At the DFT-r2SCAN level, PbGe₂O₆ (P3̄1m) shows a formation energy per atom of -1.54 eV/atom.

According to r2SCAN+U, Na2Ni(SO4)2·4H2O (P21/c) has an average nickel spin moment with its induced spin polarisation included of 2 μB.